{"formula": "BeSiO3", "sg": "#167", "xc": "r²SCAN", "r2SCAN-calculated ε_inf": 3.30}
{"formula": "Sr6Y2Al4O15", "sg": "C2", "xc": "r²SCAN", "bulk elastic modulus [GPa]": 103}